Calculated properties

- OH on S's site in free-standing monolayer GeS (puckered): rev-vdW-DF2 most stable charge with Fermi level in mid gap 0.00 e
- tetragonal SrTiO3 (I4/mcm), Os on Ti's site, net spin 2 μB at charge 0 and 1 μB at charge -1: HISS (remark: depends on the cell's size; may include a distortion of the host itself; such values missed their lab check) relaxation energy (charge 0, from the geometry of charge -1) 0.85 eV, Huang Rhys factor (charge 0, from the geometry of charge -1) 17, effective phonon energy (charge 0, along the 0/-1 configuration coordinate) 38 meV, relaxation energy (charge -1, from the geometry of charge 0) 0.82 eV, Huang Rhys factor (charge -1, from the geometry of charge 0) 16, effective phonon energy (charge -1, along the 0/-1 configuration coordinate) 39 meV
- reaction ZrCpCl3(g) + 7/2 [AlI3]2(g) + 15/2 H2(g) → ZrAl3(s) + AlCp(g) + 3 AlClI2(g) + 15 HI(g): RPBE//rev-vdW-DF2 (remark: this method missed its lab check, putting depositions too far uphill) electronic reaction energy 16.83 eV, reaction free energy with each gas at 1 bar (200 °C) 11.01 eV, reaction free energy with each gas at 1 bar (300 °C) 9.94 eV, reaction free energy with each gas at 1 bar (400 °C) 8.89 eV
- second intermediate in the aqueous cleavage of the Si-Si bond of SiF2-Si on an edge of a ten-atom cage cut from silicon and capped with H, as on a (100) face (a cluster model of silicon) by HF2⁻ with NH4⁺, 3 further explicit waters, etchant at 1 mol/L, its parts already together, associative path; at this point: with the bond broken and a new group on the center: B3LYP-D4/C-PCM Si-Si distance (bond to the leaving group) 6.442 Å
- baddeleyite (ZrO$_2$), technetium-on-zirconium substitution (TcZr), charge -1, spin 1, about C1 symmetry, nucleus: O with 3 Zr at 2.09 to 2.16 Å, 2.71 Å from the atom with the most spin: DD-PBE0 on HSE06 geometries isotropic ¹⁷O hyperfine coupling a -13.1 MHz, axial ¹⁷O hyperfine coupling b (A∥ = a + 2b) -2.64 MHz, quadrupole coupling eQVzz/h of ¹⁷O 1.48 MHz, net spin on the atom (in its Voronoi cell) 0.040 electrons
- PtSSe (S-Pt-Se from the bottom) on ZrS$_2$ bilayer in AbC AbC stacking, sites labeled bottom to top, uppercase for anions and lowercase for cations, strained to the same lattice parameter: LDA (remark: not checked against measurements) interlayer spacing between the facing atomic planes 2.583 Å, electrostatic potential step (vacuum above minus below) 534.8 mV, interlayer shear mode of rigid layers 27.4 cm-1, interlayer breathing mode of rigid layers 40.8 cm-1
- a-SiC:H with 42 at.% H (modeled as Si$_{40}$C$_{44}$H$_{60}$), reaction Si-Si + H2S → Si-SH + H-Si of one molecule with one Si-Si bond, scission of a representative 2.47 Å Si–Si bond, attacked end attached to 3 C and 1 Si, leaving end to 3 C and 1 Si at 101°, 110° and 119° relative to the scissile bond: PBE0-D3(BJ) on r2SCAN+rVV10 geometries (remark: barely checked against measurements; the glass is a bond-switching model; probably about 0.2 eV too low, to judge by coupled cluster on molecules) transition-state energy (relative to the free gas and the empty glass) 2.45 eV, activation barrier (from the molecule's lowest state beside the bond) 0.68 eV
- silicon-rich hydrogenated amorphous silicon nitride (SiN:H) with 13% H (modelled as Si52N56H16), one Ar atom, at one cell's bottleneck, in a ring of 8 Si and 5 N atoms, centred 1.39 Å from the nearest atom of the undisturbed glass, closest contact Ar to H 2.13 Å: r2SCAN+rVV10 (remark: not checked against measurements; the glass is a bond-switching model) barrier to permeation (highest point of the easiest path through the glass, relative to the free gas) 3.33 eV, barrier to diffusion (highest point of the easiest path through the glass, relative to the lowest site) 3.36 eV, zero-point correction to the barrier to permeation 0.03 eV
- BCl3 adsorbed on chlorinated α-Al2O3(0001), with 5.1 terminal Cl and 5.1 bridging OH per nm², coverage 0.73 per nm², intact: r2SCAN+rVV10 net Bader charge on the adsorbate 0.00 e, vacuum level shift on adsorption -0.02 eV
- TiN(001)/amorphous Ta$_2$O$_5$/TiN(001) with an excess of 5.2 O atoms nm⁻², Ti atom (bonded to 6 N at 1.77 to 2.42 Å; bonded to the added N; 0.3 Å outside the electrode's outer plane) at N on O's site (2.0 Å into the amorphous Ta2O5 from the electrode's outer plane) in a stack: r²SCAN (remark: one small model of the interface) Bader charge of Ti (ground state) 1.99 e
- otherwise bare GaSb(110), reaction Ga(CH3)2* → GaCH3* + CH3* (decomposition of an adsorbed fragment; the group's CH3 moves to a surface Ga atom that is three or more bonds from its site, and its Ga atom bonds to a surface Sb atom that is two bonds from its site) at two bonded surface atoms (Ga-CH3 and Sb-Ga(CH3)2), periodic surface cell, 1.58 nm²: rev-vdW-DF2//r2SCAN+rVV10 (remark: not checked against measurements) reaction energy 0.51 eV, reaction energy (to the product, at the best site found) 0.08 eV
- bare m-HfO$_2$($\bar{1}$11) surface, F atom (bonded to C; F-C 1.37 Å) of intact adsorbed hexafluorobutadiene, adsorbate coverage of 0.76 per nm²: r2SCAN on r2SCAN+rVV10 geometries (remark: at best metastable, as a reacted form is lower) Bader charge of F (ground state) -0.66 e, Bader charge of F (with the core hole, counting its charge) 0.05 e, adsorbate's gain of Bader electrons with the core hole (which overstates the charge transfer) 0.19